When the reaction O-H* + O-Sn(NMe2)3* → (O)2Sn(NMe2)2* + HNMe2 (later ligand exchange; following O-H* + Sn(NMe2)4 → O-Sn(NMe2)3* + HNMe2; the grafted Sn is bonded to two O of the surface) on hydroxylated m-HfO2(-111), OH_t = 2.3 nm⁻² and OH_br = 2.3 nm⁻² (t = terminal, br = bridging) (A = 1.31 nm² per surface cell) is calculated with ωB97M-V//r²SCAN+rVV10 (remark: not checked against measurements; other bonds change too), the reaction energy ΔEr to the isolated products is 2.08 eV and the product desorption energy is 1.18 eV. We ran optB88-vdW//rev-vdW-DF2 on H loss from adsorbed CH3CH(CH3)OH to give CH3C(CH3)OH* and H* on Ru(0001) after preadsorption of 1.9 C5H5 per nm² (in-plane cell area 1.59 nm²) (remark: the same calculation in rev-vdW-DF2 missed its lab check on clean surfaces' barriers; any barrier to entering the layer is left out) and found that its saddle-point energy with respect to the gaseous reactant is 0.26 eV. We ran transition-state theory on RPBE//r²SCAN+rVV10 on the etch step CH3Cl(g) → CH3 (on 1 Al and 2 Ru) + Cl (on 2 Ru) (CH3Cl breaking its C-Cl bond) on clean RuAl(110) slab (surface area of 1.00 nm² per cell) (remark: not checked against measurements; its electronic state is in doubt; r2SCAN+rVV10's magnetism here may be an artefact) and found that its log10 of the rate of passing over the activation barrier in s⁻¹ per available site, gas reactant at 1 Torr, 250 °C is -2.7 and its log10 of the rate of passing over the activation barrier in s⁻¹ per available site, gas reactant at 1 Torr, 600 °C is 0.1. We ran ωB97X-D3(BJ) on the gas-phase ligand exchange ZrF4 + SiH2I2 → ZrF3I + SiH2FI and found that its length of the newly formed Zr–I bond in the first product is 2.68 Å, its Mayer bond order between the newly bonded Zr and I atoms in the first product is 1.08, its net atomic charge of Zr in the first product by Hirshfeld partitioning is 0.88 e, its d(Si–F) of the new bond in the second product is 1.60 Å, its Mayer bond order between the newly bonded Si and F atoms in the second product is 1.11 and its charge on the silicon centre in the second product by Hirshfeld partitioning is 0.39 e.